SevenNet-l3i5 (machine-learned potential) run on Be2Ge2P3Sb (C2) finished: shear modulus (Hill average) = 35.87 GPa, Young's modulus (Hill average) = 93.24 GPa, Poisson's ratio (Hill average) = 0.300, longitudinal speed of sound in a polycrystal = 5.566 km/s, transverse speed of sound in a polycrystal = 2.976 km/s, elastic Debye temperature = 368.5 K